| formula | case | functional | remark | one third of the trace of the optical dielectric tensor |
|---|---|---|---|---|
| P42/nmc tetragonal Hf0.5Zr0.5O2, Gd on 6.25% of cation sites, compensating O vacancies on 1.56% of O sites | in-plane lattice fixed to the polar phase's (001) plane at +3% biaxial strain, most stable orientation of this phase, one Hf15Zr15Gd2O63 special quasirandom structure | DFT-LDA | not checked against measurements; the tetragonal cell is distorted, and is tetragonal only on average | 5.21 |
| tetragonal ZrO2 (P42/nmc) | coherent with the (101) plane of the polar phase at 0% biaxial strain, in its own most stable orientation | r2SCAN+rVV10 | not checked against measurements | 5.10 |
| P42/nmc tetragonal ZrO2, Al on 6.25% of cation sites, compensating O vacancies on 1.56% of O sites | in-plane lattice fixed to the polar phase's (111) plane at +3% biaxial strain, most stable orientation of this phase, one Zr30Al2O63 special quasirandom structure | DFT-LDA | not checked against measurements; the tetragonal cell is distorted, and is tetragonal only on average | 5.33 |
| Gd/Ta co-doped tetragonal ZrO2 (P42/nmc) with 6.25% Gd and 6.25% Ta on the cation sites | stress-free, Zr28Gd2Ta2O64 SQS supercell, one configuration | GGA-PBEsol | not checked against measurements | 5.55 |
| P42/nmc tetragonal Hf0.5Zr0.5O2, Ga on 12.5% of cation sites, compensating O vacancies on 3.12% of O sites | in-plane lattice fixed to the polar phase's (111) plane at +2% biaxial strain, most stable orientation of this phase, one Hf14Zr14Ga4O62 special quasirandom structure | DFT-LDA | not checked against measurements; the tetragonal cell is distorted, and is tetragonal only on average | 5.16 |
| lanthanum–yttrium co-doped tetragonal HfO2 (P42/nmc), on 6.25% and 6.25% of cation sites respectively, with 3.12% of O sites vacant as compensation | stress-free, Hf28La2Y2O62 SQS supercell, one configuration | r²SCAN | not checked against measurements; the tetragonal cell is distorted, and is tetragonal only on average | 4.64 |
| monoclinic (P21/c) ZrO2 with Si on 12.5% of the cation sites, with the dopants filling adjacent cation planes in turn, normal to the polar phase's a axis | stress-free, Zr28Si4O64 cell | r2SCAN+rVV10 | not checked against measurements; the monoclinic phase is strongly distorted | 4.70 |
| P42/nmc HfO2 with 6.25 cation% Si layered plane by plane into adjacent cation planes normal to the polar phase's b-axis | Hf30Si2O64 periodic cell, no epitaxial constraint, relaxed lattice | GGA-PBEsol | not checked against measurements | 5.09 |
| monoclinic (P21/c) ZrO2 with Se on 1.56% of the anion sites | Zr32O63Se periodic cell, no epitaxial constraint, relaxed lattice | r2SCAN+rVV10 | not checked against measurements | 5.07 |
| polar orthorhombic HfO2 with Ti substituting for 25% of the cations | stress-free, Hf24Ti8O64 SQS supercell, one configuration | GGA-PBEsol | not checked against measurements | 5.78 |
| P42/nmc tetragonal Hf0.5Zr0.5O2, Al on 6.25% of cation sites, compensating O vacancies on 1.56% of O sites | in-plane lattice fixed to the polar phase's (111) plane at -3% biaxial strain, most stable orientation of this phase, one Hf15Zr15Al2O63 special quasirandom structure | DFT-LDA | not checked against measurements; the tetragonal cell is distorted, and is tetragonal only on average | 5.21 |
| polar orthorhombic (Pca21) HfO2 with Sn on 12.5% of the cation sites | stress-free, one quasi-random Hf28Sn4O64 cell | DFT-LDA | not checked against measurements | 5.15 |
| polar orthorhombic (Pca21) Hf0.5Zr0.5O2 with Ca on 6.25% of the cation sites and compensating vacancies on 3.12% of the O sites | stress-free, one quasi-random Hf15Zr15Ca2O62 cell | r²SCAN | not checked against measurements | 4.73 |
| t-phase HfO2 (space group P42/nmc) with 6.25 cation% Ce | in-plane lattice fixed to the polar phase's (001) plane at -2% biaxial strain, most stable orientation of this phase, one Hf30Ce2O64 special quasirandom structure | DFT-LDA | not checked against measurements | 5.42 |
| tetragonal (P42/nmc) ZrO2 with Si on 3.12% of the cation sites | stress-free, one quasi-random Zr31SiO64 cell | DFT-LDA | not checked against measurements | 5.55 |
| polar Pca2₁ HfO2 containing Dy on 6.25% of cation sites together with compensating O-site vacancies on 1.56% of O sites | stress-free, Hf30Dy2O63 SQS supercell, one configuration | r2SCAN+rVV10 | not checked against measurements | 4.68 |